Calculated properties

An isolated sheet of Sr2SnI6 in C2/m (number of layers: 2) was studied in HSE06+D3, where its cleaving energy equals 0.11 J/m^2.

Within DFT (r2SCAN), LaZr15Si8 in Imm2 is found to have a cell length a of 9.538 Å, a length of lattice vector b of 10.71 Å and a lattice parameter c of 9.340 Å.

Within r2SCAN-L, Ag3Cu in P4/nmm is found to have an electronic DOS in a window of about ±0.2 eV centered on the Fermi energy of 0.281 states/eV per atom.

A neutral Cu interstitial in NaO in P63/mmc (32-atom cell) was studied in r2SCAN+D3(BJ), where its M_tot per cell equals 1 μB and its highest spin magnetic moment among all atomic sites equals 0.286 μB.

Ca2AlSi(010) in Amm2 (film thickness 19.9 Å) was studied in DFT (r2SCAN), where its work function Φ equals 3.41 eV.

Pt substituting for Ti in tetragonal PbTiO3 in P4mm (1 in 6) was studied in DFT (r2SCAN), where its cell length a equals 3.904 Å, its lattice parameter c equals 4.175 Å, its mean distance between the dopant and its 5 nearest neighbours equals 1.997 Å and its per-atom volume change ΔV/V_0 equals -3.920 %.

Within DFT-PBEsol, Sr2LaAg6 in P6/mmm is found to have an elastic modulus C33 of 49.28 GPa, an elastic modulus C44 of 20.45 GPa, a ν_H of 0.338, a polycrystalline P-wave velocity of 3.244 km/s, an aggregate shear-wave velocity V_S of 1.604 km/s and a Debye temperature Θ_D from the average sound velocity of 183.8 K.

Within DFT-PBEsol, the neutral point defect Va_Ni (site 2 of 3) in FePt2Ni5 in Cmmm (32-atom supercell, elemental reference states) is found to have a formation enthalpy of 1.63 eV.

Sr substituting for Cs in CsRbTl2I4 in P2/m (1 in 4) was studied in DFT (r2SCAN), where its cell length a equals 9.162 Å, its length of lattice vector b equals 5.223 Å, its lattice parameter c equals 8.648 Å, its mean distance between the dopant and its 6 nearest neighbours equals 3.321 Å and its per-atom volume change ΔV/V_0 equals -1.738 %.

Within hybrid DFT (HSE06), Mo2RhNi(110) in Pmmm (film thickness 4.4 Å) is found to have an electronic DOS in a window of about ±0.2 eV centered on the Fermi energy of 0.594 states/eV per atom.

Within DFT (LDA), the (10-10) surface of Ti5Si in R32 (8.6 Å film) (remark: doubtful: it includes the strain energy of another functional's geometry) is found to have a surface energy γ of 2.34 J/m^2.

The point defect Hf_Ti in ZrTi2TaGe2 in P4mm (1/8 substitution) was studied in DFT (r2SCAN), where its electronic DOS in a window of about ±0.4 eV centered on the Fermi energy equals 0.653 states/eV per atom.

FeGa3 in P4_2/mnm was studied in HISS, where its calculated largest E_g near the Fermi energy equals 1.046 eV and its calculated E_gap (HOMO-LUMO) equals 1.046 eV.

Within DFT (r2SCAN), the point defect Ir_Al in AlN (1/24 substitution) is found to have a cell length a of 3.130 Å, a lattice parameter c of 4.956 Å, a mean distance between the dopant and its 4 nearest neighbours of 2.083 Å and a per-atom volume change ΔV/V_0 of 1.052 %.

WCo5Pt6 in Cmmm was studied in r2SCAN+rVV10, where its electronic DOS in a window of about ±0.4 eV centered on the Fermi energy equals 0.693 states/eV per atom, its spin polarisation in the vicinity of the Fermi level equals -39.89 % and its highest spin magnetic moment among all atomic sites equals 2.192 μB.

Within vdW-DF-cx, the neutral point defect Ge_Ni in SrNi2Ge in P6_3/mmc (32 atoms per supercell) is found to have an electronic DOS in a window of about ±0.4 eV centered on the Fermi energy of 0.601 states/eV per atom.